{"compound": "(1 0 0) CaRb₂Cl₂I₂ surface", "space_group": "I4/mmm, No. 139", "system": "d_slab = 8.0 Å", "method": "GGA-PBEsol", "valence band maximum below the vacuum level [eV]": 5.30}
{"compound": "LiVTiSe4", "space_group": "Cm", "system": "(010) surface, 8.7 Å film", "method": "MS-PBEl", "remark": "doubtful", "valence band maximum below the vacuum level [eV]": 5.13}
{"compound": "zirconium diphosphate (ZrP₂O₇)", "space_group": "Pnnm, No. 58", "system": "(0 0 1) surface plane, d_slab = 5.4 Å", "method": "r2SCAN+rVV10", "valence band maximum below the vacuum level [eV]": 8.88}
{"compound": "FeRhS4", "space_group": "P21/c", "system": "(001) surface, 11.0 Å film", "method": "r2SCAN+rVV10", "valence band maximum below the vacuum level [eV]": 4.94}